DFT results

DFT (r2SCAN) gives a (201) slab of Hf6N in Pmma a specific surface energy of 2.10 J/m².
DFT (r2SCAN) predicts that sodalite-type Sr4Al6O12Te has a shear modulus of elasticity of 39 GPa and an elastic modulus (E) of 101 GPa.
r2SCAN+rVV10 predicts that Bi3Se4 in R-3m has a net magnetization of 0.00 μ_B/atom.
DFT (r2SCAN) gives the (001) surface of Zr5O2N5 in C2/m a specific surface energy of 1.46 J/m².
DFT (r2SCAN) gives Cu3ScS3 in P63/mmc a ρ of 4.77 g/cm^3, a signed distance to the hull of all other phases (positive above) of 85 meV atom⁻¹, an E_coh per atom of 4.37 eV per atom and a DOS(E_F) of 0.40 per eV per atom.
DFT (r2SCAN) gives SnGe in F-43m a ρ of 5.51 g/cm^3, an E_coh per atom of 3.52 eV per atom and a DOS(E_F) of 0.004 per eV per atom.
evGW0 gives Ba3SrGa2Sb2O12 in P63mc a calculated electronic band gap of 4.04 eV.
r2SCAN+rVV10 gives NaLi2Sr2GaAs2Te2 in P21/c a formation energy of -1.18 eV per atom.
DFT (PBEsol) gives Ta3Re in Fm-3m a calculated electronic band gap of 0.00 eV.
DFT (PBEsol) gives SrIr4Al2Si2 in P4/mmm a formation energy of -0.88 eV per atom.
hybrid DFT (HSE06) gives LuMgScTiO6 in R-3 a calculated direct band gap of 4.93 eV.
r2SCAN+rVV10, harmonic gives TaS3 in P21/m a lowest Γ-point optical phonon frequency (r2SCAN, negative if imaginary) of 65 1/cm, a highest q = 0 phonon frequency from the analytic part of the r2SCAN dynamical matrix of 398 1/cm, a DFT (r2SCAN) frequency of the lowest-lying period-doubling lattice mode (imaginary taken as negative) of 18 1/cm, a frequency of the most unstable phonon mode from r2SCAN (negative, or 0 if all modes are stable) of 0 1/cm, a highest phonon frequency calculated with r2SCAN of 399 1/cm and a ⟨ω_ph⟩ (r2SCAN) of 241 1/cm.
DFT (r2SCAN) gives HfZr3Sn4O12 in P1 a ρ of 6.69 g/cm^3, a signed distance to the hull of all other phases (positive above) of 48 meV atom⁻¹ and an E_coh per atom of 6.30 eV per atom.
r2SCAN+rVV10 gives Ta2Si in I4/mcm a ρ of 13.57 g/cm^3, a signed distance to the hull of all other phases (positive above) of -5 meV atom⁻¹, an E_coh per atom of 7.79 eV per atom and a DOS(E_F) of 0.47 per eV per atom. In experiments on it, the density is 13.54 g/cm³ (tetragonal, theoretical density).
hybrid DFT (HSE06) gives Na3BO3 in R-3c a calculated electronic band gap of 4.25 eV.
DFT (r2SCAN) gives a (10-2) slab of Pt9Al in P-1 (remark: on (10−2), O next to Al, H to Pt) a dissociation barrier of adsorbed H2O (r2SCAN) of 0.46 eV, a r²SCAN transition state energy for dissociative chemisorption of H2O of -0.31 eV and a DFT-r2SCAN energy of side-by-side H2O dissociation products of -0.69 eV.